First-principles data

Task: estimate the optB88-vdW result for CdI2-type PtSe₂ (remark: doubtful: it relaxed to a cell whose proportions differ from the given one's by over 8%; without LO-TO splitting).
Answer: highest zone-center phonon 216 cm⁻¹